According to DFT (PBEsol), Ag substituting for Fe in Yb2FeS4 (I41/amd) (1 in 4) has an a-axis length of 7.578 angstrom, a lattice parameter c of 10.75 angstrom and a relative change in mean atomic volume of 1.530 %. According to r2SCAN meta-GGA, Rb$_3$AuSn$_4$(1 0 0) (No. 59) (17.7-Å-thick slab) has a calculated E$_g$^dir of 0.302 eV. According to HSE06 hybrid DFT, a (10$\bar{1}$0) slab of TaW$_6$ (thickness ≈ 10 Å, indexed as {541} in the underlying cubic cell, Re substituted for the outermost W) has a near-Fermi-level density of states (DOS, window half-width ≈ 0.2 eV) of 0.427 states/eV per atom. At the PET-OMat-S (machine-learned potential) level, a neutral Mg vacancy (next to 4 Au, 6 Mg and 4 Zn) in Mg3Au2Zn (P4/mmm) (24-atom cell, from the pure elements) shows a defect formation enthalpy ΔH$_f$ of 1.06 eV. At the PET-OMAD-S (machine-learned potential) level, Al substituting for Zn in ZrAgZn2 (P4/mmm) (1 in 16) shows a ΔE$_{sub}$ of -0.26 eV. According to MACE-MPA-0 (machine-learned potential), K$_3$ScTa$_2$O$_9$ (No. 164) has a C44 of 78.76 GPa and an isotropic Poisson ratio (VRH) of 0.266. According to SG4, BaZrSn$_2$O$_7$ (No. 5) has a volume of 16.1 Å^3/atom. At the DFT (PBEsol) level, V substituting for Cd (next to 4 Te) in Mg2Cd2SeTe3 (R3m) (1 in 8) shows a ΔE$_{sub}$ of 1.66 eV. According to HSE12, SnGe$_4$Se$_2$Te$_3$ (No. 160) has a calculated band-gap energy of 0.37 eV. At the HISS+SOC level, PdAu4Al (Amm2) shows a near-Fermi-level density of states (DOS, window half-width ≈ 0.2 eV) of 0.275 states/eV per atom. At the DFT-LDA level, WSi$_2$C$_3$ (No. 119) shows a near-Fermi-level density of states (DOS, window half-width ≈ 0.2 eV) of 0.538 states/eV per atom. At the PET-MAD-S 1.6 (machine-learned potential) level, a Sn atom occupying an Al lattice site in TiTa$_2$AlC$_2$ (No. 194) (substituted fraction x = 1/8) shows a ΔE$_{sub}$ of 0.59 eV. According to HSE12+SOC, Sc$_2$In$_2$GaN$_5$ (No. 12) has a calculated band-gap energy of 2.89 eV. At the r2SCAN meta-GGA level, the (001) surface of HfCoGe (Pnma) (7.1 Å film) shows a specific surface energy of 2.44 J m⁻². At the r2SCAN meta-GGA level, Cu$_{11}$Sb$_3$ (No. 6) shows an a-axis length of 4.807 angstrom, a lattice constant b of 4.254 angstrom and a lattice parameter c of 9.866 angstrom. At the DFT-LDA level, the (101) surface of RhPdBi4 (P4/mmm) (15.4 Å film) shows an electron work function of 4.24 eV. According to MACE-MPA-0 (machine-learned potential), Ta8Nb (I4/mmm) has a C44 of 31.86 GPa, an isotropic Poisson ratio (VRH) of 0.423, a polycrystalline longitudinal sound velocity of 3.918 km s⁻¹, an aggregate shear-wave velocity V$_S$ of 1.431 km s⁻¹ and a θ$_D$ from the mean sound velocity of 183.6 K. At the HSE12 level, a neutral native Ca interstitial in CaIn$_2$Bi (No. 123) (supercell size: 32 atoms) shows a near-Fermi-level density of states (DOS, window half-width ≈ 0.4 eV) of 0.337 states/eV per atom. According to r2SCAN+SOC, LaBiTe (Pnma) has a harmonic average of the effective mass of holes over crystal directions of 0.416 m₀. At the r2SCAN meta-GGA level, a neutral missing Cu atom in Sc$_8$PdCu$_2$ (No. 12) (33-atom simulation cell, with respect to the elemental phases) shows a defect formation enthalpy ΔH$_f$ of 1.37 eV. According to r2SCAN meta-GGA, the (11-20) surface of RuAgCu2 (P3m1) (8.0 Å film) (remark: doubtful) has an electron work function of 4.26 eV. According to HSE06 hybrid DFT, La3IrIn3Sn2 (P-62m) has a bulk modulus B$_0$ of 71 GPa. According to HISS, an isolated sheet of Nb$_2$CSTe (No. 156) (thickness of 3 layers) has a calculated band-gap energy of 0.00 eV. At the EAM (force field) level, Fe$_3$Co$_3$Ni (No. 42) shows a volume of 11.3 Å^3/atom.